PBE0 run on Ba5Si8O21 in C2/c finished: net spin moment = 0.0 μ_B/atom